- Ga4AlP3Sb2 (space group No. 8): DFT (LDA) (remark: doubtful: it includes the strain energy of another functional's geometry) formation enthalpy -0.30 eV per atom
- cubic Gd2O3, Cd_Gd (site 2 of 2), 1 in 16: DFT-PBEsol ΔE_sub 7.67 eV
- Cd3Zn3S4Se2 (100) surface (space group No. 5), 12.1 Å film: HSE12 (remark: doubtful: it includes the strain energy of another functional's geometry) surface energy σ 0.36 J m-2
- Co2Cu5 (100) surface (space group No. 71), 4.9 Å film: MS0 (remark: doubtful) DOS within ~0.2 eV of EF 0.364 states/eV per atom, spin polarisation near the Fermi level 1.69 %
- Ti12HfIn3 (space group No. 44): SCAN+rVV10 (remark: doubtful: it includes the strain energy of another functional's geometry) mixing energy relative to Ti3In and Ti3Hf in the P63/mmc structure 17.74 meV/atom
- La2RuN3 (space group Immm), neutral La vacancy, 30-atom cell: DFT-r2SCAN DOS within ~0.4 eV of EF 0.663 states/eV per atom
- BeZn5S3Se3 (space group Cm), Br substituting for S (site 2 of 3), 1 in 9: DFT-r2SCAN lattice parameter a 16.80 Å, b-axis lattice constant 3.862 Å, unit cell dimension c 7.841 Å, doped-site bond distance d_avg, averaged over the 4 nearest neighbours 2.622 Å, lattice volume change on a per-atom basis 2.333 %
- Au2AgCuIn (space group R3m), (11-20) surface, 5.9 Å film: DFT-PBEsol surface energy σ 0.87 J m-2
- V11Co (001) surface (space group No. 71), 18.4 Å film: DFT-HSE06 DOS within ~0.2 eV of EF 0.846 states/eV per atom
- TiSTe (space group No. 166), two-dimensional structure, 3 layers: rVV10 (remark: doubtful) E_vac − EF 4.81 eV
- RbTlS5 (space group No. 8), Te_S (site 3 of 3), 1 in 20: MACE-MPA-0 (machine-learned potential) ΔE_sub 0.19 eV
- Al5P3As2 (010) surface (space group No. 8), 5.9 Å film: DFT-HSE06 electron affinity χ 4.94 eV
- TaNb5W4Mo2 (space group No. 107): DFT-PBEsol DOS within ~0.4 eV of EF 0.702 states/eV per atom, mixing energy relative to Ta3W2Mo and Nb3W2Mo in the P4/mmm structure -0.707 meV/atom
- TaNb2WS8 (space group No. 25): rVV10 DOS within ~0.4 eV of EF 0.571 states/eV per atom
- BaAu2Si (110) surface (space group No. 141), 5.6 Å film: MS-B86bl computed band-gap energy 0.00 eV
- Ba3SrMg8 (space group No. 160), Li_Mg (site 4 of 4), 1 in 32: DFT-r2SCAN lattice parameter a 6.575 Å, unit cell dimension c 32.20 Å, doped-site bond distance d_avg, averaged over the 6 nearest neighbours 3.324 Å, lattice volume change on a per-atom basis 0.059 %
- NbAlC (space group No. 129), neutral V_Al, 48-atom cell, from the pure elements: PET-OMAD-S (machine-learned potential) formation energy E_f 0.85 eV
- MgZn2F6 (10-10) surface (space group No. 162), 8.8 Å film: DFT-PBEsol surface energy σ 0.72 J m-2
- NaMoO3F (space group P21/m), (010) surface, 7.4 Å film: MS2 electron affinity χ 4.90 eV
- AgInHfS4 (space group No. 74), Ge_In, 1 in 4: vdW-DF2 ΔE_sub 1.01 eV
- CsC8 (space group No. 191): rSCAN DOS within ~0.2 eV of EF 0.206 states/eV per atom
- V2NiRu7Si6 (space group No. 42): PET-OMat-S (machine-learned potential) formation enthalpy -0.52 eV per atom
- HfTi2SiO8 (space group No. 65): DFT-PBEsol strong-absorption onset (α = 10 μm⁻¹) 2.961 eV, R at 589 nm 21.66 %, refractive index at a wavelength of 589 nm 2.741, absorption index k at 589 nm 0.005, refractive index at a wavelength of 193 nm 2.317, absorption index k at 193 nm 1.141
- Pt2Ni3Al5 (space group P2/m), (110) surface, 5.4 Å film: DFT-r2SCAN DOS within ~0.2 eV of EF 0.486 states/eV per atom
- Y2AuZn3Ga4 (space group No. 21), Cd_Ga (site 1 of 3), 1 in 12: SOGGA11 DOS within ~0.4 eV of EF 0.323 states/eV per atom
- Y6Pb3GeSi4 (space group No. 1): DFT-r2SCAN computed band-gap energy 0.00 eV
- ZrSnTe4 (space group No. 36): PET-MAD-S 1.6+D3(BJ) (machine-learned potential) atomic volume 31.7 A^3/atom
- La3Pt3P2 (110) surface (space group No. 63), 7.8 Å film: DFT-PBEsol DOS within ~0.2 eV of EF 0.642 states/eV per atom
- HfCo2NiSi5 (space group No. 156): r²SCAN+rVV10 DOS within ~0.4 eV of EF 0.349 states/eV per atom
- Te5S (space group P1): r²SCAN+D3(BJ) Te–neighbour distance averaged over the 2 closest atoms 2.755 Å
- chalcopyrite ZnSiAs2 (space group I-42d): DFT (LDA) atomic volume 21.2 A^3/atom
- YRhAu2 (space group No. 123): DFT-PBEsol DOS within ~0.4 eV of EF 0.173 states/eV per atom